{"formula": "HfTa5N6", "sg": "P-3m1", "case": "B substituting for N (site 3 of 3), 1 in 24", "xc": "PET-MAD-S 1.6 (machine-learned potential)", "energy of substitution [eV]": 1.71}
{"formula": "orthorhombic LiScTi₂O₆", "sg": "Pmc2₁", "case": "Zn replacing Li, 1/4 substitution", "xc": "HSE06", "remark": "doubtful: it includes the strain energy of another functional's geometry", "energy of substitution [eV]": 3.17}
{"formula": "orthorhombic disilicon dinitride oxide", "sg": "Cmc2₁", "case": "Cd replacing Si, 1/16 substitution", "xc": "PBEsol", "energy of substitution [eV]": 8.77}
{"formula": "La3Co2Sn7", "sg": "P2/m", "case": "Ni substituting for Co, 1 in 4", "xc": "SevenNet-l3i5 (machine-learned potential)", "energy of substitution [eV]": -0.39}